DFT results

half-Heusler NiMgSb, Mg and Sb on each other's sites, charge: 0 by DFT-r2SCAN => formation energy of a close antisite pair 2.07 eV
Hg2Er3Li (Cmmm, orthorhombic), Hg and Li on each other's sites, charge: 0 by DFT-r2SCAN => formation energy of a close antisite pair -0.05 eV